{"compound": "Sr2Cu9Al", "space_group": "Cmmm", "method": "r2SCAN meta-GGA", "volume [Å³/atom]": 16}
{"compound": "Ti2VO5", "space_group": "C2/c", "method": "r2SCAN meta-GGA", "volume [Å³/atom]": 11}